Calculated properties

KNa2P in Pmmn, No. 59
functional: PET-OMat-S (machine-learned potential)
remark: without LO-TO splitting
ω_max(Γ): 221 cm-1

pyrochlore In2Si2O7, Ir incorporated on the In sublattice, 1 in 8
functional: r2SCAN+rVV10
ΔE_sub: 4.12 eV